Computed values

Within RPA@r²SCAN, MgTi₂Mo (P4/mmm) is found to have a heat of formation of 0.0 eV/atom.
Within PBEsol, Zn₂SnSiAs₄ (I-42m) is found to have a heat of formation of -0.1 eV/atom.
Within PET-MAD-S 1.6 (machine-learned potential), Pb6S5Se (C2/m) is found to have a heat of formation of -0.7 eV/atom.
Within rSCAN, Ag₂CuSbS₄ (I-4) (remark: doubtful: it includes the strain energy of another functional's geometry) is found to have a heat of formation of -0.2 eV/atom.
Cd3Ga3Sb3SeS2 (Cm) was studied in HSE06, where its heat of formation equals -0.5 eV/atom.
InGaAlSb₃ (Cm) was studied in LDA, where its heat of formation equals -0.1 eV/atom.
RbK₄AuSb₂ (R-3m) was studied in vdW-DF-cx, where its heat of formation equals -0.5 eV/atom.
Within SCAN, CsMgP (P4/nmm) is found to have a heat of formation of -0.8 eV/atom.
Hf₃NbC₂N₂ (P4mm) was studied in r2SCAN, where its heat of formation equals -1.4 eV/atom.
Within r2SCAN, TaNb₂N₃ (P31m) is found to have a heat of formation of -0.9 eV/atom.
SrMg3O4 (Cmmm) was studied in vdW-DF-cx, where its heat of formation equals -2.8 eV/atom.
ZrAl₂Ga (I4/mmm) was studied in r2SCAN, where its heat of formation equals -0.5 eV/atom.
Within LAK, Zr₂N₂O (C2/m) (remark: doubtful: it includes the strain energy of another functional's geometry) is found to have a heat of formation of -2.3 eV/atom.
Within SevenNet-l3i5 (machine-learned potential), RbKAgTiOF₅ (Imm2) is found to have a heat of formation of -2.7 eV/atom.
Within PBEsol, Ag₂Te₃Mo₃O₁₆ (C2) is found to have a heat of formation of -1.4 eV/atom.
CuAgIn4 (P4/mmm) was studied in WC, where its heat of formation equals 0.0 eV/atom.
Within vdW-DF2, ZrPdP (P-62m) is found to have a heat of formation of -0.8 eV/atom.
MoHf₂C₃ (P3m1) was studied in MS2 (remark: doubtful: it includes the strain energy of another functional's geometry), where its heat of formation equals 0.0 eV/atom.
Within HSE06, Ir3In (Pm-3m) is found to have a heat of formation of 0.1 eV/atom.
Mg₄NiCu (I422) was studied in PET-OMat-S (machine-learned potential), where its heat of formation equals -0.1 eV/atom.
Within r2SCAN, CaGa₂As₂O₇ (R32) is found to have a heat of formation of -2.0 eV/atom.
Within RPA@r²SCAN, HfTeH₂ (R3m) is found to have a heat of formation of -0.5 eV/atom.
PbZn₃S₂Te₂ (R3m) was studied in vdW-DF-cx, where its heat of formation equals -0.5 eV/atom.
Within r²SCAN+D3(BJ)-ATM, Na₂LiPO₄ (I-42m) (remark: doubtful: it includes the strain energy of another functional's geometry) is found to have a heat of formation of -2.4 eV/atom.